DFT results

hydroxylated hexagonal La2O3(0001), with 10.0 OH per nm², S atom (in SH; bonded to H, and to 2 La of the surface; accepting an H bond from O) of the adsorbed product of the step OH* + H2S → SH* + H2O, coverage 0.83 per nm² by r²SCAN ΔSCF on r²SCAN+rVV10 geometries (remark: not checked against measurements; one of several forms of this termination; the surface is metastable, as it has a lower form; the product may have lower forms; a little less sure, as it converged slowly) -> S 2p3/2 binding energy shift relative to S bonded to 2 H in gas-phase H₂S -4.88 eV, core-hole screening part of the S 2p3/2 CLS relative to S coordinated to 2 H in an isolated H₂S molecule -2.41 eV
bare a-Al₂O₃ surface, S atom (in C2H5S; bonded to C, and to Al of the surface) of reacted EtSH (split into C2H5S (on Al) and H (on O)), surface coverage 0.90 nm⁻² by HSE06 ΔSCF on r²SCAN+rVV10 geometries (remark: not checked against measurements; one small patch, and a learned potential made the glass; other products may be lower) -> binding-energy shift ΔEb of the S 2p3/2 photoelectron peak from that of S bound to H and C in gas-phase EtSH -2.18 eV
hydroxylated anatase TiO₂(001) at a terminal OH coverage of 4.7 nm⁻², S atom (in SH; bonded to H, and to Ti of the surface; accepting an H bond from O) of the adsorbed product of the step OH* + H2S → SH* + H2O, surface coverage 0.78 nm⁻² by PBEsol ΔSCF on r²SCAN+rVV10 geometries (remark: not checked against measurements; the real surface's full reconstruction is left out; the product may have lower forms) -> S 2p3/2 binding energy shift relative to S bonded to 2 H in gas-phase H₂S -2.75 eV
fluorine-terminated m-HfO₂(001) with a bridging F density of 7.6 nm⁻², S atom (bonded to H and C, and to Hf of the surface; donating an H bond to O) of intact adsorbed EtSH, surface coverage 0.95 nm⁻² by HSE06 ΔSCF on r²SCAN+rVV10 geometries (remark: not checked against measurements; one of several forms of this termination; the surface is metastable, as it has a lower form) -> binding-energy shift ΔEb of the S 2p3/2 photoelectron peak from that of S bound to H and C in gas-phase EtSH 0.03 eV